Computed values

[r²SCAN] NbV5Mo2 in No. 139: spontaneous magnetization = 0.22 T, spin polarization at the Fermi level = -30 %
[r²SCAN] MoFe2 Laves phase in No. 194: spontaneous magnetization = 1.60 T, spin polarization at the Fermi level = 0.0 %
[r²SCAN+U] Ba3Sr5Cu4Co4O24 in No. 8: spontaneous magnetization = 0.030 T, spin polarization at the Fermi level = -44 %
[r²SCAN] BaSrCa2Pt in No. 123: spontaneous magnetization = 0.034 T, spin polarization at the Fermi level = -36 %
[r²SCAN] NaEuAs2O7 in No. 5: spontaneous magnetization = 0.43 T
[r²SCAN] NaCuCrSe3 in No. 11: spontaneous magnetization = 0.24 T, spin polarization at the Fermi level = 27 %
[r²SCAN+U] Ni3Ti(PO4)4 in No. 6: spontaneous magnetization = 0.18 T, spin polarization at the Fermi level = 100 %
[r²SCAN] Co4Zn5 in No. 139: spontaneous magnetization = 0.67 T, spin polarization at the Fermi level = -29 %